* ordered Ge₂.₅Si₃.₅As (space group P3m1): r²SCAN+D4 E_exf 15.4 meV Å⁻²